When Ti2MoCN2 [No. 164] (+2.4% uniaxial strain along [1-100]) is calculated with DFT-PBEsol, the near-Fermi-level density of states (DOS, window half-width ≈ 0.4 eV) is 0.406 states/eV per atom, the strain energy Es is 6.990 meV atom⁻¹ and the uniaxial stress σ (positive in tension) is 9.783 GPa.
We ran DFT (LDA) on HfMoTe4 [Pm] and found that its near-Fermi-level density of states (DOS, window half-width ≈ 0.4 eV) is 0.435 states/eV per atom.